First-principles data

HSE06 predicts that the V$_{\mathrm{As}}^{0}$ defect (site 2 of 5) in ordered In$_{0.75}$Ga$_{0.25}$P$_{0.375}$As$_{0.625}$ (space group P1) (32-atom cell) has a theoretical E$_{LUMO}$ − E$_{HOMO}$ of 0.000 eV.
HSE06+D3(BJ) predicts that the Cr$_{\mathrm{Ag}}$ defect in AgNCO (space group Cmcm) (12.5% Cr) has a theoretical E$_{LUMO}$ − E$_{HOMO}$ of 0.179 eV, a cell spin magnetic moment of 5 μ_B and a highest spin magnetic moment among all atomic sites of 3.750 μ_B.
r²SCAN predicts that the Pb$_{\mathrm{Sb}}$ defect in half-Heusler LuPtSb (space group F-43m) (1 in 8) has a theoretical E$_{LUMO}$ − E$_{HOMO}$ of 0.000 eV.
HSE06+D3(BJ) gives P substituting for S (site 2 of 2) in HfSn4S2Se8 (space group P3m1) (12.5% P) a theoretical E$_{LUMO}$ − E$_{HOMO}$ of 0.320 eV, a cell spin magnetic moment of 1 μ_B and a highest spin magnetic moment among all atomic sites of 0.291 μ_B.
LDA predicts that As substituting for Hg in cinnabar (HgS) (space group P3221) (16.7% As) has a theoretical E$_{LUMO}$ − E$_{HOMO}$ of 0.000 eV.
AM05 gives the Al$_{\mathrm{As}}^{0}$ defect (site 2 of 4) in Al$_7$P$_3$As$_4$ (space group R3m) (56-atom cell) a theoretical E$_{LUMO}$ − E$_{HOMO}$ of 0.000 eV.
HSE06 gives the Ir$_{\mathrm{Zn}}$ defect in kesterite copper zinc germanium sulfide (1 in 4) a theoretical E$_{LUMO}$ − E$_{HOMO}$ of 0.000 eV, a cell spin magnetic moment of 1 μ_B and a highest spin magnetic moment among all atomic sites of 0.616 μ_B.
WC gives Pb substituting for In (site 3 of 3) in In6GaP7 (space group Imm2) (1 in 12) a theoretical E$_{LUMO}$ − E$_{HOMO}$ of 0.000 eV.
PBEsol+SOC predicts that the W$_{\mathrm{Co}}$ defect in Mn$_2$CoAl (space group F-43m) (25% W) (remark: doubtful: the moment doesn't fit the electron count, so bands are partly filled on this k-mesh) has a theoretical E$_{LUMO}$ − E$_{HOMO}$ of 0.000 eV.
LDA gives the V$_{\mathrm{Ge}}^{0}$ defect (site 3 of 4) in ordered Si$_{0.5}$Ge$_{0.5}$ (space group R3) (48-atom cell) a theoretical E$_{LUMO}$ − E$_{HOMO}$ of 0.000 eV.
vdW-DF3-opt2 predicts that NaInSb (space group P1) has a theoretical E$_{LUMO}$ − E$_{HOMO}$ of 0.000 eV.
PBEsol predicts that the Nb$_{\mathrm{V}}$ defect in vanadium monoselenide (space group Cmcm) (1 in 16) has a theoretical E$_{LUMO}$ − E$_{HOMO}$ of 0.000 eV.
TM gives the Se$_{\mathrm{Cl}}$ defect in NaO$_2$Cl (space group C2/c) (1 in 6) a theoretical E$_{LUMO}$ − E$_{HOMO}$ of 1.059 eV.
PBEsol gives a neutral Hf-on-Ti antisite in a sheet of HfTi2Te6 (36-atom cell) a theoretical E$_{LUMO}$ − E$_{HOMO}$ of 0.000 eV.
r2SCAN+D4 gives the V$_{\mathrm{As}}^{0}$ defect (site 2 of 5) in Ga$_6$As$_5$Sb (space group P3m1) (36-atom cell) a theoretical E$_{LUMO}$ − E$_{HOMO}$ of 0.000 eV.
HSE06 predicts that Ti$_3$InN (space group R-3m) has a theoretical E$_{LUMO}$ − E$_{HOMO}$ of 0.000 eV.
HSE06 predicts that the Bi$_{\mathrm{Te}}$ defect (site 2 of 3) in ordered Cd$_{0.8}$Hg$_{0.2}$Se$_{0.4}$Te$_{0.6}$ (space group Cm) (1 in 9) has a theoretical E$_{LUMO}$ − E$_{HOMO}$ of 0.000 eV.
HSE06+D3(BJ) predicts that Sb substituting for Sn (site 1 of 3) in HfSn3S3Se5 (space group P3m1) (1 in 9) has a theoretical E$_{LUMO}$ − E$_{HOMO}$ of 0.000 eV.
r2SCAN+SOC gives the Pb$_{\mathrm{Ga}}$ defect (site 5 of 7) in Ga$_7$As$_3$Sb$_4$ (space group Cm) (1 in 21) a theoretical E$_{LUMO}$ − E$_{HOMO}$ of 0.000 eV.
r²SCAN predicts that the V$_{\mathrm{P}}^{0}$ defect (site 5 of 6) in ordered In$_{0.625}$Ga$_{0.375}$P$_{0.75}$As$_{0.25}$ (space group Pm) (32-atom cell) has a theoretical E$_{LUMO}$ − E$_{HOMO}$ of 0.000 eV.
optB88-vdW gives the V$_{\mathrm{Sb}}^{0}$ defect in Al$_3$PAsSb (space group C222$_1$) (24-atom cell) a theoretical E$_{LUMO}$ − E$_{HOMO}$ of 0.000 eV.
SOGGA11 gives the Sb$_{\mathrm{Sn}}$ defect in Ba$_2$ZnSn (space group P2$_1$/m) (1 in 8) a theoretical E$_{LUMO}$ − E$_{HOMO}$ of 0.000 eV.
PBEsol predicts that the Bi$_{\mathrm{Se}}$ defect in magnesium selenide (space group P4$_2$/mnm) (1 in 16) has a theoretical E$_{LUMO}$ − E$_{HOMO}$ of 0.446 eV.
PBEsol predicts that the Rh$_{\mathrm{In}}$ defect in TlSe-type In$_{0.5}$Ga$_{0.5}$Te (1 in 8) (remark: doubtful: the moment doesn't fit the electron count, so bands are partly filled on this k-mesh) has a theoretical E$_{LUMO}$ − E$_{HOMO}$ of 0.000 eV.